Simulation summary

crystal	system	functional	remark	¹⁷O C_Q [MHz]
InGaZnO4 (amorphous, quench rate = 3 K/ps)	O atom (bonded to 2 In and 1 Ga; 2.90 Å from the defect) at an O vacancy holding one H (charge +1; as H on metal; the missing O was bonded to 2 In and 1 Zn; nearest metals Zn at 2.1 Å, In at 2.1 Å, In at 2.1 Å, Ga at 3.0 Å and Zn at 3.5 Å)	HSE06 on r2SCAN geometries	such values missed their lab check; a learned potential made the glass	5.40
amorphous In-Ga-Zn-O (In:Ga:Zn = 4:1:1)	O atom (bonded to 2 In and 2 Zn; 2.66 Å from the defect) at interstitial H (charge +1; as a hydroxyl; nearest metals Zn at 2.4 Å, In at 2.5 Å, In at 2.6 Å, In at 2.7 Å and In at 2.7 Å)	LAK on r2SCAN geometries	such values missed their lab check; a learned potential made the glass	2.26